Calculated properties

Compound, Space group, Functional, Remark, Energy of mixing from La3CSb and La3CBi in the Pm-3m structure [meV/atom]
La6C2BiSb, #225, WC, doubtful: it includes the strain energy of another functional's geometry, 0.824